Computed values

Compound	System	Theory	Remark	Result
Si(100)-(2×1), with one H on each dimer atom	etch step (*Si)2(*SiH)SiF + HF(g) + NH3(g) → (*Si)2SiF2 + *SiH2 + NH3(g) (HF breaking the Si-Si dimer bond, with NH3 as the proton's relay), 1.18 nm² cell	HSE06-D3(BJ)//r2SCAN+rVV10	r2SCAN+rVV10 missed its lab check on barriers; a higher saddle may lie on the way; the saddle covers only a later part of the step; the saddle covers only part of the step	activation energy of the reverse reaction, measured from the adsorbed products 1.11 eV
SiO2(101) (α-cristobalite) with a surface hydroxyl density of 4.9 nm⁻² in the form of single silanols	etch step (*NH)2(*O)SiF + H(g) → (*NH)(*O)SiHF + *NH• (H• breaking the Si-N back bond, from the Si side; NH in place of two of the site's O neighbours), A = 1.63 nm² per surface cell	rev-vdW-DF2//r2SCAN+rVV10	r2SCAN+rVV10 missed its lab check on barriers; semilocal DFT tends to lower or remove radicals' barriers; the product is barely a minimum	backward reaction barrier 0.02 eV